{"compound": "aqueous cleavage of the Hf-O bond of Hf(OH)3-OTi(OH)3 (a cluster model of doped or mixed HfO2) by HF with H3O⁺", "system": "via initial addition of the incoming ligand to the metal, 1 M etchant as a preformed complex, 3 added explicit waters", "method": "ωB97M-V/C-PCM//B3LYP-D4", "remark": "this method missed its lab check; the change with temperature is unreliable; rough, as its top isn't a saddle; the metal has fewer neighbors than in many solids, so may react far more easily than its film; the metal may hold too few waters; ωB97M-V's barriers on metals are below measured ones; forms with a further bridge, which can be much lower, were left out", "log10 of the reaction rate per bond in 1/s from the Eyring equation at 80 °C with the preassociated etchant complex at 1 M": -0.7}